wurtzite mercury telluride, (10-10) slab, 4.0 Å film
functional: r2SCAN+D4
remark: doubtful: it includes the strain energy of another functional's geometry
surface energy: 0.19 J m-2

Be₂CaGe₂ (P4/nmm), (100) slab, 5.9 Å film
functional: DFT (LDA)
surface energy: 1.20 J m-2

ordered Mg₀.₂Zn₀.₈S (I-4), (100) slab, 8.6 Å film
functional: DFT (PBE)
remark: doubtful: it includes the strain energy of another functional's geometry
surface energy: 0.86 J m-2

NiCo₂Si₆ (P-3m1), (11-20) slab, 7.6 Å film
functional: DFT (PBE)
surface energy: 1.58 J m-2

cubic cadmium selenide (F-43m), (110) slab, 13.2 Å film
functional: Stillinger-Weber (force field)
surface energy: 0.78 J m-2

Pt₃Ge (C2/m), (010) slab, 7.8 Å film
functional: DFT (PBE)
surface energy: 1.91 J m-2

Zn₂PdPt (Cmcm), (001) slab, 8.1 Å film
functional: DFT (PBEsol)
surface energy: 1.74 J m-2

TiSnS4 (Imma), (110) surface, 5.1 Å film
functional: DFT (LDA)
remark: doubtful: it includes the strain energy of another functional's geometry
surface energy: 0.47 J m-2

InYN₂ (I4₁/amd), (001) slab, 9.4 Å film
functional: r2SCAN+rVV10
remark: doubtful: it includes the strain energy of another functional's geometry
surface energy: 1.40 J m-2

SnGeN2 (Ima2), (010) surface, 11.7 Å film
functional: RPBE
remark: doubtful: it includes the strain energy of another functional's geometry
surface energy: 0.85 J m-2

VTiO₄ (Cmmm), (010) slab, 13.2 Å film
functional: DFT (LDA)
remark: doubtful: it includes the strain energy of another functional's geometry
surface energy: 0.65 J m-2

Cr2In (I4/mmm), (110) surface, 6.4 Å film
functional: DFT (LDA)
remark: doubtful: it includes the strain energy of another functional's geometry
surface energy: 1.91 J m-2

chalcopyrite CuGaSe2 (I-42d), (110) surface, 5.9 Å film
functional: PET-OMat-S (machine-learned potential)
surface energy: 0.30 J m-2

ZnCdSSe (Pmc2₁), (010) slab, 7.0 Å film
functional: PET-MAD-S 1.6+D3(BJ) (machine-learned potential)
surface energy: 0.54 J m-2

Ta (Im-3m), (001) surface, 8.2 Å film
functional: rVV10
remark: doubtful: it includes the strain energy of another functional's geometry
surface energy: 2.78 J m-2
measured: Ta (Im-3m): mean surface energy = 2.5 J/m² (solid at melting point)

alpha-Ti (P63/mmc), (11-20) surface, 8.8 Å film
functional: MEAM (force field)
surface energy: 2.35 J m-2
measured: Ti (P63/mmc): mean surface energy = 1.7 J/m²

SnGeSeTe (R3m), (11-20) slab, 8.3 Å film
functional: DFT (PBE)
remark: doubtful: it includes the strain energy of another functional's geometry
surface energy: 0.18 J m-2

ScGaAlN3 (P3m1), (11-20) surface, 6.1 Å film
functional: DFT (PBE)
surface energy: 2.00 J m-2

In₂NP (P3m1), (11-20) slab, 7.8 Å film
functional: PW91
remark: doubtful: it includes the strain energy of another functional's geometry
surface energy: 0.38 J m-2

CaB₆ (calcium hexaboride) (Pm-3m), (110) slab, 8.8 Å film
functional: DFT (PBEsol)
surface energy: 3.11 J m-2

ordered PbS₀.₄Se₀.₆ (I4/mmm), (100) slab, 8.5 Å film
functional: DFT (PBEsol)
surface energy: 0.35 J m-2

InTaS₂ (P-6m2), (11-20) slab, 8.3 Å film
functional: DFT (PBE)
surface energy: 1.09 J m-2

NiW₂ (I4/mmm), (110) slab, 9.0 Å film
functional: DFT (PBE)
surface energy: 2.77 J m-2

GaAlNP (P3m1), (11-20) surface, 3.5 Å film
functional: DFT (PBEsol)
surface energy: 0.43 J m-2